Computed values

Compound & Case & Method & Remark & Result \\
\hline
otherwise clean germanium (001)-(2×1) surface & reaction BH* → B* + H* (decomposition of an adsorbed fragment; the group's H moves to a surface Ge atom that is bonded to its site) bridging neighbouring atoms of two dimers in one row (Ge and Ge), 2.56 nm² cell & RPBE//r²SCAN+rVV10 & not checked against measurements; the surface rearranged as it relaxed & E$_{rxn}$ to the product, at the best site located 0.80 eV \\
the reaction SiICH2CHCH2* → CH2CHCH2* + SiI* on Ni-terminated δ-Ni2Si(100) (axes b < a < c) & - & RPBE//rev-vdW-DF2 & not checked against measurements; a bond is so stretched that an adsorbate may be little more than its pieces & ΔE of reaction with adsorbates at infinite separation 0.16 eV \\